First-principles data

crystal & case & functional & remark & length of the N-H bond, charge +2 [angstrom] & harmonic N-H stretch wavenumber, charge state +2 [cm-1] & anharmonic N–H stretching frequency, charge state +2 [cm-1] & N-D stretch frequency in the harmonic approximation, charge state +2 [cm-1] & anharmonic stretch wavenumber of the N-D bond, charge +2 [cm-1] \\
\hline
O on N's site with added H near the interface of Al2O3 on GaN(0001) & depth 6.2 Å in the GaN, N-polar (000-1) face against Al2O3, interface 2 & DFT-r2SCAN & one site in one model; the passivant doesn't stay bonded at the defect; this method missed its lab check & 1.008 & 3584 & 3450 & 2619 & 2546 \\